Simulation summary

crystal, symmetry, case, functional, remark, density of electronic states g(E) within roughly 0.2 eV on either side of the Fermi level [states/eV per atom]
titanium disulfide, No. 164, -, PBE+D3(BJ), doubtful, 0.176
AlCu, No. 12, "(001) slab, 4.3 Å thick film", r²SCAN, -, 0.400
AgSeTe₂, No. 139, "(100) slab, 8.8 Å thick film", GGA-PBE, -, 0.513
rhombohedral nickel carbide, -, "(101̄0) slab, 5.2 Å thick film", GGA-PBEsol, doubtful, 0.648